## InGaZnO₄ (amorphous), O atom (bonded to 2 In, 1 Ga and 1 Zn; 2.97 Å from the defect) at an O vacancy holding one H (charge -1; as H on metal; the missing O was bonded to 3 In and 1 Zn; nearest metals Zn at 1.7 Å, In at 2.0 Å, In at 2.3 Å, In at 2.3 Å and Zn at 3.0 Å)
LAK on r2SCAN geometries results
remark: such values missed their lab check; a learned potential made the glass; it may ionize in a larger cell; metals trap two of the electrons, and in HSE06 such forms are almost never as stable as charge +1
¹⁷O quadrupolar coupling constant C_Q: 1.59 MHz